Q: What does HSE06+D3 give for In3P3Se4S8 (space group C2)?
A: The formation energy is -0.41 eV/atom.